Simulation summary

4H-SiC in P63mc, Mg on Si's site next to vanadium (V, which isn't a vacancy) on Si's site, 4H polytype, charge +1, Cs symmetry | HSE06 at r2SCAN's lattice | mean separation of the defect's magnesium atom from 4 neighbouring carbon atoms: 2.120 Å